First-principles data

Crystal & Case & Method & Remark & Result \\
\hline
In-Ga-Zn oxide (amorphous, 3:1:1 metal atomic ratio) & In atom (bonded to 6 O; 3.57 Å from the defect) at interstitial H (charge -1; as H on metal; nearest metals Ga at 1.6 Å, Ga at 2.1 Å, Ga at 3.1 Å, In at 3.2 Å and In at 3.2 Å) & LAK on r2SCAN geometries & such values missed their lab check, which had only other elements; a learned potential made the glass; usually not the lowest form at this charge & C_Q (e²qQ/h) of ¹¹⁵In -230 MHz \\
InGaZnO$_4$ in the amorphous state & In atom (bonded to 5 O; 3.24 Å from the defect) at an O vacancy holding one H (charge +1; as H on metal; the missing O was bonded to 2 Ga and 1 Zn; nearest metals Ga at 1.8 Å, Zn at 2.0 Å, Ga at 2.8 Å, In at 2.9 Å and In at 3.4 Å) & LAK on r2SCAN geometries & such values missed their lab check, which had only other elements; a learned potential made the glass; includes a lasting rearrangement of the glass; the sign means little, as η is near 1 & C_Q (e²qQ/h) of ¹¹⁵In 224 MHz \\
amorphous indium gallium oxide with an atomic In:Ga ratio of 1:1 & In atom (bonded to 6 O; 3.23 Å from the defect) at interstitial H (charge -1; as a hydroxyl; nearest metals Ga at 2.4 Å, Ga at 2.5 Å, Ga at 2.5 Å, Ga at 2.8 Å and In at 2.9 Å) & LAK on r2SCAN geometries & such values missed their lab check, which had only other elements; a learned potential made the glass; it may ionize in a larger cell; metals trap two of the electrons, and in HSE06 such forms are almost never as stable as charge +1; includes a lasting rearrangement of the glass & C_Q (e²qQ/h) of ¹¹⁵In 260 MHz \\
amorphous In2O3 & In atom (bonded to 5 O; 3.99 Å from the defect) at an O vacancy holding one H (charge -1; as H on metal; the missing O was bonded to 3 In; nearest metals In at 1.4 Å, In at 1.9 Å, In at 2.3 Å, In at 3.1 Å and In at 3.8 Å) & DFT (r2SCAN) & such values missed their lab check, which had only other elements; a learned potential made the glass; metals trap two of the electrons, and in HSE06 such forms are almost never as stable as charge +1 & C_Q (e²qQ/h) of ¹¹⁵In 315 MHz; η (EFG) 0.07 \\
In-Ga-Zn oxide (amorphous, 4:1:1 metal atomic ratio) & In atom (with a share of the trapped electrons; neighbours O at 2.12, 2.25, 2.27 and 2.64 Å; nearest metal In at 3.19 Å; 2.48 Å from the defect) at interstitial H (charge -1; as a hydroxyl; nearest metals In at 2.5 Å, Zn at 2.6 Å, In at 2.7 Å, In at 2.7 Å and In at 3.0 Å) & LAK on r2SCAN geometries & such values missed their lab check, which had only other elements; a learned potential made the glass; it may ionize in a larger cell; metals trap two of the electrons, and in HSE06 such forms are almost never as stable as charge +1 & C_Q (e²qQ/h) of ¹¹⁵In -340 MHz; η (EFG) 0.27 \\
amorphous In-Ga-Zn oxide (In:Ga:Zn = 2:1:1) & In atom (bonded to 6 O; 2.62 Å from the defect) at interstitial H (charge -1; as a hydroxyl; nearest metals In at 2.6 Å, Zn at 2.6 Å, In at 2.6 Å, In at 2.6 Å and Zn at 2.7 Å) & HSE06 on r2SCAN geometries & such values missed their lab check, which had only other elements; a learned potential made the glass; it may ionize in a larger cell; metals trap two of the electrons, and in HSE06 such forms are almost never as stable as charge +1 & C_Q (e²qQ/h) of ¹¹⁵In 197 MHz \\
In-Ga-Zn oxide (amorphous, 10:1:1 metal atomic ratio) & In atom (bonded to 6 O; 3.24 Å from the defect) at interstitial H (charge -1; as H on metal; nearest metals In at 1.9 Å, In at 2.0 Å, Ga at 2.8 Å, Ga at 3.0 Å and In at 3.1 Å) & HSE06 on r2SCAN geometries & such values missed their lab check, which had only other elements; a learned potential made the glass; usually not the lowest form at this charge; the sign means little, as η is near 1 & C_Q (e²qQ/h) of ¹¹⁵In 205 MHz \\
In-Ga-Zn oxide (amorphous, 4:2:3 metal atomic ratio) & In atom (bonded to 4 O at 1.98 to 2.12 Å), no defects, quench #2 & HSE06 on r2SCAN geometries & such values missed their lab check, which had only other elements; a learned potential made the glass & C_Q (e²qQ/h) of ¹¹⁵In -382 MHz \\